First-principles data

r²SCAN+rVV10 on r²SCAN geometries predicts that an extra Rh atom in amorphous MgSiO3 (charge +1, Fermi level at mid-gap, mean over cells' lowest sites) (remark: not checked against measurements; a learned potential made the glass; the glass settled further in some cells) has an E_sol vs. bulk Rh of 2.55 eV and an E_sol (ref. free Rh atom) of -3.23 eV. PBEsol on r²SCAN geometries predicts that an extra La atom in amorphous WSi2 (relaxed from the largest voids, mean over sites) (remark: not checked against measurements; a learned potential made the glass) has an E_sol vs. bulk La of -0.50 eV. optB86b-vdW on r²SCAN geometries predicts that a substitutional K impurity at the Ti site in orthorhombic titanium disilicide (TiSi2) (space group Fddd, no. 70) (remark: not checked against measurements) has a K impurity formation energy, referenced to bulk K and bulk Ti of 7.04 eV. r2SCAN gives a substitutional Ti impurity at the Ir site in orthorhombic iridium monosilicide (IrSi) (space group Pnma, no. 62) (chemical-potential range limited by precipitation of the pure elements or by vacancies forming spontaneously, without other compounds as competing phases) (remark: not checked against measurements) a heat of solution of bulk titanium at the Ir-rich limit of -0.02 eV and a heat of solution of bulk titanium at the Si-rich limit of -1.48 eV.